At the r²SCAN+rVV10 level, the (0001) surface of AlAsO3 (R-3) shows a γ_surf of 0.13 J m-2.
At the r²SCAN+rVV10 level, CsZnScTe₃ (Cmcm, orthorhombic) shows a V/N of 33.4 Å³ per atom.